Computed values

Compound  Case  Method  Remark  Reactive chemisorption energy, gas-phase reference (negative = exothermic) [eV]
AlMe3/Si(100)-(2×1):Br with one Br on each dimer atom  coverage 0.85 per nm², reacted: split into AlC2H6Br (with Br from the surface, unbound) and CH3 (on Si), 1 Al-C bond opened  HSE06-D3//r2SCAN+rVV10  not checked against measurements; counts from the monomer, though the vapour can be largely dimers; other products may be lower  -1.49